formula, space group, system, functional, result, experimental value
Cd₃SeTe₅Zn₃, P2/m, P = 6 GPa, DFT-HSE06, density of states N(E) averaged over approximately E_F ± 0.4 eV 0.240 states/eV per atom, -
Ga2RuIr, Fm-3m, -, DFT-HSE06, theoretical energy gap 0.00 eV, -
NbO₅V, P4/nmm, -, DFT-PBEsol, V/N 13.3 Å³/atom, -
ZnFe2O4, Imma, -, DFT-r2SCAN, theoretical E_g (direct) 0.781 eV, "ZnFe2O4 (spinel, Fd-3m): smallest direct gap 2.33 eV (ceramic, optical, partially inverted spinel, diffuse reflectance)"
TlAs2, P6/mmm, -, TPSS, V/N 23.0 Å³/atom, -
CaCu₂LaPb₂, P-3m1, -, DFT (LDA), density of states N(E) averaged over approximately E_F ± 0.2 eV 0.511 states/eV per atom, -
CCo₂InRh, P4/mmm, -, SevenNet-0 (machine-learned potential), C44 29.87 GPa; polycrystalline Poisson's ratio ν (Hill average) 0.387; v_L (polycrystal) 5.530 km/s; transverse acoustic velocity v_T in polycrystalline form 2.373 km/s; Θ_D (elastic) 346.9 K, -
Co₂FeRuY₄, Pm, +1.5% (010) biaxial strain, MACE-MPA-0 (machine-learned potential), elastic strain energy 3.149 meV per atom; average of the two in-plane principal stresses (tension taken as positive) 1.578 GPa, -